First-principles data

β-Mn-type Mo₃Al₂C
functional: rev-vdW-DF2
density of states within about 0.4 eV of the Fermi level: 0.678 states/eV per atom

ZrRh₈Sb₂ in Immm, no. 71
functional: r2SCAN meta-GGA
density of states within about 0.4 eV of the Fermi level: 0.749 states/eV per atom

Bi₅S₈ in F4̄3m, no. 216
functional: r2SCAN+SOC
density of states within about 0.4 eV of the Fermi level: 0.294 states/eV per atom

Zr4FeCo in I422, Hf substituting for Zr, 1 in 16
functional: r2SCAN+SOC
density of states within about 0.4 eV of the Fermi level: 0.929 states/eV per atom

NbMnCoGa in F4̄3m, no. 216, neutral cobalt vacancy, 32-atom supercell
functional: r2SCAN meta-GGA
remark: doubtful: the average over energy may be far from the value at the Fermi level itself, and can even change the other way
density of states within about 0.4 eV of the Fermi level: 0.834 states/eV per atom

CoPd₄ in C2/m, no. 12
functional: r2SCAN meta-GGA
remark: doubtful: the cells may be in different spin or electronic states, so their differences needn't come from the stated change
density of states within about 0.4 eV of the Fermi level: 1.106 states/eV per atom

LaTi₂Ir₂ in I4/mmm, no. 139, neutral iridium vacancy, 25-atom supercell
functional: r2SCAN+SOC
density of states within about 0.4 eV of the Fermi level: 0.915 states/eV per atom

ScBiFe₂O₆ in R3, no. 146, substitutional cobalt impurity at the iron site (site 2 of 2), 12.5% Co doping
functional: DFT (PBEsol)
density of states within about 0.4 eV of the Fermi level: 0.440 states/eV per atom
spin polarisation near the Fermi level: -83.62 %
net spin moment of the cell: 23 μB
largest spin moment on one atom: 3.360 μB

Mo₃Se₃I in R3̄, no. 148, neutral selenium-on-iodine antisite, 28-atom supercell
functional: r2SCAN meta-GGA
density of states within about 0.4 eV of the Fermi level: 0.523 states/eV per atom

Hf₄Bi₂AsP in P3̄m1, no. 164, neutral hafnium self-interstitial, 32-atom supercell
functional: r2SCAN meta-GGA
density of states within about 0.4 eV of the Fermi level: 0.343 states/eV per atom

Fe₅Co₃B₈ in Pmm2, no. 25, substitutional carbon impurity at the boron site (site 6 of 8), 12.5% C doping
functional: DFT (PBEsol)
remark: doubtful: the cells may be in different spin or electronic states, so their differences needn't come from the stated change
density of states within about 0.4 eV of the Fermi level: 0.666 states/eV per atom
spin polarisation near the Fermi level: -19.23 %
net spin moment of the cell: 2.75 μB

KLaFe₂O₆ in P4/mmm, no. 123, neutral potassium vacancy, 40-atom supercell
functional: WC
density of states within about 0.4 eV of the Fermi level: 0.307 states/eV per atom
spin polarisation near the Fermi level: -26.07 %
net spin moment of the cell: 27.89 μB
largest spin moment on one atom: 2.826 μB